{"compound": "Fe₂CoPd", "space_group": "C2/m", "method": "GGA-PBEsol", "lattice constant a [Å]": 5.181, "unit-cell edge length b [Å]": 7.198, "c-axis lattice parameter [Å]": 2.592, "density ρ [g/cm3]": 9.518, "⟨dNN⟩ [Å]": 2.566, "average distance from Co to its 12 nearest neighbors [Å]": 2.576}
{"compound": "ordered Sn₀.₂Si₀.₄Ge₀.₄", "space_group": "Cm", "system": "at 1 GPa", "method": "r2SCAN meta-GGA", "lattice constant a [Å]": 13.43, "unit-cell edge length b [Å]": 4.043, "c-axis lattice parameter [Å]": 9.909, "density ρ [g/cm3]": 4.532, "⟨dNN⟩ [Å]": 2.428, "shortest center-to-vertex distance in the Si coordination polyhedron [Å]": 2.375}
{"compound": "ordered In₀.₂Ga₀.₂Al₀.₆N", "space_group": "R3m", "system": "-1.5% biaxial strain in the (0001) plane", "method": "r2SCAN meta-GGA", "lattice constant a [Å]": 3.142, "c-axis lattice parameter [Å]": 39.72, "density ρ [g/cm3]": 4.923, "⟨dNN⟩ [Å]": 1.905, "shortest center-to-vertex distance in the Ga coordination polyhedron [Å]": 1.943, "distance from gallium to the furthest atom in its first coordination sphere [Å]": 1.951}
{"compound": "TaVGe", "space_group": "P4/nmm", "method": "r2SCAN meta-GGA", "lattice constant a [Å]": 3.587, "c-axis lattice parameter [Å]": 7.068, "density ρ [g/cm3]": 11.12, "⟨dNN⟩ [Å]": 2.579, "average distance from Ta to its 5 nearest neighbors [Å]": 2.651}